Calculated properties

When MoTc2Si [P4/mmm] is calculated with PBEsol, the net spin moment is 0.0 μB/atom. We ran r2SCAN on cubic TiNb₂ [Fd-3m] and found that its net spin moment is 0.4 μB/atom. We ran r2SCAN+rVV10 on rhombohedral strontium tin oxide [R-3] and found that its net spin moment is 0.0 μB/atom. We ran r2SCAN on tetragonal magnesium silicon nitride [P4₁2₁2] and found that its net spin moment is 0.0 μB/atom. We ran rev-vdW-DF2 on rhombohedral SbPo₂Te₂ [R-3m] and found that its net spin moment is 0.0 μB/atom. When ScNbN2 [P63/mmc] is calculated with r2SCAN, the net spin moment is 0.0 μB/atom. We ran rev-vdW-DF2 on rhombohedral Sn₄Te₃ [R-3m] and found that its net spin moment is 0.0 μB/atom. When orthorhombic Bi₃TeO₇ [C222₁] is calculated with r2SCAN, the net spin moment is 0.0 μB/atom. We ran r2SCAN+rVV10 on orthorhombic BaCu₂O₄ [Fmmm] and found that its net spin moment is 0.0 μB/atom. When In3HfO6 [R-3] is calculated with r2SCAN, the net spin moment is 0.0 μB/atom. When orthorhombic Zr₇Cu₁₀ [Cmce] is calculated with r2SCAN, the net spin moment is 0.1 μB/atom. We ran HSE06 on Cs6Cu2Si2PoTe7 [P21] and found that its net spin moment is 0.0 μB/atom. When orthorhombic Mo₃B₄ [Immm] is calculated with PBEsol, the net spin moment is 0.0 μB/atom. When Nb2OTe4Cl10 [P-1] is calculated with r2SCAN+rVV10, the net spin moment is 0.0 μB/atom. When trigonal MgBe₂H₆ [P-31m] is calculated with r2SCAN, the net spin moment is 0.0 μB/atom. When tetragonal InSn [P4/mmm] is calculated with r2SCAN+rVV10, the net spin moment is 0.0 μB/atom. We ran r2SCAN on tetragonal KAgAl₂Te₄ [I4₁/acd] and found that its net spin moment is 0.0 μB/atom. We ran r2SCAN0 on monoclinic ScSe₂ [C2/m] and found that its net spin moment is 0.0 μB/atom. We ran r2SCANh on Al2AsP [P-4m2] and found that its net spin moment is 0.0 μB/atom. We ran r2SCAN+rVV10 on hexagonal Cu₄Se₃S [P6₃/mmc] and found that its net spin moment is 0.0 μB/atom. When tetragonal magnesium thioaluminate [I-4] is calculated with r2SCAN, the net spin moment is 0.0 μB/atom. We ran HSE06 on orthorhombic AuGaTe₂ [Ibam] and found that its net spin moment is 0.0 μB/atom. When NbMoGa6 [P4/mmm] is calculated with PBEsol (remark: the magnetic order is undecided), the net spin moment is 0.1 μB/atom. When orthorhombic Be₃Sn₂P₄Se [P222] is calculated with r2SCAN, the net spin moment is 0.0 μB/atom. We ran r2SCAN on cubic nickel orthogermanate [Fd-3m] and found that its net spin moment is 0.0 μB/atom. When trigonal Nb₁₅Si₄N₂₁ [P3m1] is calculated with r2SCAN, the net spin moment is 0.0 μB/atom. We ran r2SCAN+rVV10 on rhombohedral diantimony trisulfide [R-3m] and found that its net spin moment is 0.0 μB/atom. We ran r2SCAN+U on rhombohedral Cu₄Ti₃O₈ [R32] and found that its net spin moment is 0.0 μB/atom. When tetragonal K₂P₂TeO₈ [P4bm] is calculated with r2SCAN, the net spin moment is 0.0 μB/atom. We ran r2SCAN+rVV10 on orthorhombic Mg₂ZnAs₂ [Fdd2] and found that its net spin moment is 0.0 μB/atom. When rhombohedral NiSn(BO₃)₂ [R-3] is calculated with r2SCAN+U (remark: the magnetic order is undecided), the net spin moment is 0.2 μB/atom. When L10-ordered MnIr is calculated with r2SCAN, the net spin moment is 0.0 μB/atom.